MeCHO adsorbed on α-cristobalite SiO2(101) with 4.9 single silanols per nm², coverage 0.61 per nm², intact
functional: rev-vdW-DF2//r²SCAN+rVV10
remark: the same calculation in r2SCAN+rVV10 missed its lab check; at best metastable, as a reacted form is lower in r2SCAN+rVV10
E_ads (negative for stable adsorption): -0.67 eV

SiMe2(NMe2)2 adsorbed on amorphous Si2N2O with 1.7 NH2, 3.4 OH and 3.4 NH per nm², coverage 0.85 × 10¹⁴ cm⁻², molecular state
functional: HSE06-D3//r²SCAN+rVV10
remark: not checked against measurements; one small patch, and a learned potential made the glass; the surface is metastable, as it has a lower form
E_ads (negative for stable adsorption): -0.92 eV

TiCl4 on the hydroxylated (001) facet of monoclinic-phase HfO2 bearing 7.6 bridging OH nm⁻², coverage 0.95 × 10¹⁴ cm⁻², molecular state
functional: ωB97M-V//r²SCAN+rVV10
remark: not checked against measurements
E_ads (negative for stable adsorption): -2.30 eV

benzotriazole adsorbed on Si(100)-(2×1), with one Cl on each dimer atom, coverage 0.85 × 10¹⁴ cm⁻², molecular state
functional: RPBE-D3//r²SCAN+rVV10
remark: not checked against measurements
E_ads (negative for stable adsorption): -0.39 eV

4-methylamino-3-penten-2-one adsorbed on hydroxylated α-Al2O3(0001), with 15.3 bridging OH per nm², coverage 0.73 × 10¹⁴ cm⁻², molecular state
functional: r²SCAN+rVV10
remark: not checked against measurements
E_ads (negative for stable adsorption): -1.00 eV

SiMe4 adsorbed on Ge(100)-(2×1), with one H on each dimer atom, coverage 0.78 × 10¹⁴ cm⁻², molecular state
functional: r²SCAN+rVV10
remark: not checked against measurements
E_ads (negative for stable adsorption): -0.29 eV

H2O adsorbed on fluorinated anatase TiO2(001), with 4.7 terminal F per nm², coverage 0.78 × 10¹⁴ cm⁻², molecular state
functional: RPBE-D3//r²SCAN+rVV10
remark: not checked against measurements; the real surface's reconstruction is left out
E_ads (negative for stable adsorption): -0.66 eV

CH2CH2CH2CHCH ring adsorbed on Ir(211)
functional: RPBE//rev-vdW-DF2
remark: the same calculation in rev-vdW-DF2 missed its lab check
adsorption energy (negative values indicate binding): -1.04 eV
ΔE_form (ref. CH4(g) and H2(g)): 4.33 eV

Hf(OiPr)4 adsorbed on Mo(110), with half a layer of O in threefold hollows (2×1), coverage 0.55 × 10¹⁴ cm⁻², molecular state
functional: vdW-DF2
remark: not checked against measurements; counts from the monomer, though the vapour can be largely dimers
E_ads (negative for stable adsorption): -2.03 eV

adsorbed CF2CO on Ru(0001)
functional: r²SCAN+rVV10//rev-vdW-DF2
remark: the same calculation in rev-vdW-DF2 missed its lab check
adsorption energy (negative values indicate binding): -3.75 eV
formation energy (gas-phase reference states: H2O, CH4, HF, H2): 3.57 eV

CO2/CoSi2(111) (Si termination, CO precoverage 3.6 nm⁻²), lateral cell area: 1.12 nm²
functional: optB88-vdW//rev-vdW-DF2
remark: the same calculation in rev-vdW-DF2 missed its lab check on clean surfaces
adsorption energy (negative values indicate binding): -0.81 eV
change in E_ads with respect to the pristine surface (positive = less strongly bound): -0.18 eV

PhNH2 on bare Pd(111), coverage 0.95 × 10¹⁴ cm⁻², molecular state
functional: r²SCAN+rVV10
remark: this method missed its lab check
E_ads (negative for stable adsorption): -2.65 eV

AlH2I adsorbed on Al-terminated Al3Ti(110)
functional: r²SCAN+rVV10//rev-vdW-DF2
remark: the same calculation in rev-vdW-DF2 missed its lab check
adsorption energy (negative values indicate binding): -2.28 eV
formation energy, ΔE_form, using solid Al, HI gas and H2 gas as references: -2.27 eV

O2 on the hydroxylated (-111) facet of monoclinic-phase ZrO2 bearing 4.5 bridging OH nm⁻², coverage 0.75 × 10¹⁴ cm⁻², molecular state
functional: RPBE-D3//r²SCAN+rVV10
remark: not checked against measurements
E_ads (negative for stable adsorption): -0.10 eV

TaF4 on the Al-terminated (110) surface of Al3Ta
functional: r²SCAN+rVV10//rev-vdW-DF2
remark: the same calculation in rev-vdW-DF2 missed its lab check
adsorption energy (negative values indicate binding): -3.31 eV
formation energy, ΔE_form, using solid Ta, HF gas and H2 gas as references: -6.45 eV

SiMe3(NHSiMe3) adsorbed on a free monolayer of MoS2, coverage 0.72 × 10¹⁴ cm⁻², molecular state
functional: RPBE-D3//r²SCAN+rVV10
remark: not checked against measurements
E_ads (negative for stable adsorption): -0.66 eV

EtOH adsorbed on β-Si3N4(0001) with 6.0 NH2 and 6.0 NH per nm², coverage 0.67 × 10¹⁴ cm⁻², molecular state
functional: RPBE-D3//r²SCAN+rVV10
remark: not checked against measurements
E_ads (negative for stable adsorption): -0.58 eV

adsorbed HfCl4 on fluorinated bixbyite-phase In2O3(111) with a bridging F density of 3.4 nm⁻², coverage 0.56 × 10¹⁴ cm⁻², molecular state
functional: RPA@PBEsol//r²SCAN+rVV10
remark: not checked against measurements; a bond of the surface opens
E_ads (negative for stable adsorption): -2.49 eV

adsorbed SiCl4 on Rh(111)
functional: rev-vdW-DF2
remark: this method missed its lab check
adsorption energy (negative values indicate binding): -0.55 eV
formation energy w.r.t. HCl(g) + SiH4(g) + H2(g): -3.70 eV

SiI3N(CH3)2 on the Si-terminated (110) surface of Mo3Si
functional: RPBE//rev-vdW-DF2
remark: the same calculation in rev-vdW-DF2 missed its lab check; an adsorbate has partly split
adsorption energy (negative values indicate binding): 0.38 eV
formation energy referenced to gas-phase CH4, NH3, SiH4, HI and H2: 0.59 eV

HiPr-amd adsorbed on Al/Co-terminated CoAl(110), HiPr-amd: N,N'-diisopropylacetamidine
functional: rev-vdW-DF2
remark: this method missed its lab check; the program warned about an electronic state
adsorption energy (negative values indicate binding): -1.67 eV
formation energy w.r.t. CH4(g) + NH3(g) + H2(g): 5.02 eV

SiMe3Cl adsorbed on GaN(0001), with NH2 on three in four of the top Ga atoms and NH3 on the rest, coverage 0.95 × 10¹⁴ cm⁻², molecular state
functional: ωB97M-V//r²SCAN+rVV10
remark: not checked against measurements; the slab has an unscreened polarization field
E_ads (negative for stable adsorption): -0.47 eV

Ti(N(CH3)2)4 adsorbed on Si-terminated C49-TiSi2(021) (axes a < c < b)
functional: rev-vdW-DF2
remark: this method missed its lab check
adsorption energy (negative values indicate binding): -1.76 eV
ΔE_form (ref. Ti(s), CH4(g), NH3(g), H2(g)): 4.04 eV

adsorbed CH3Cl on the Si-terminated (011) facet of PtSi (axes chosen so that b < a < c)
functional: rev-vdW-DF2
remark: this method missed its lab check
adsorption energy (negative values indicate binding): -0.33 eV
formation energy w.r.t. CH4(g) + HCl(g) + H2(g): 0.51 eV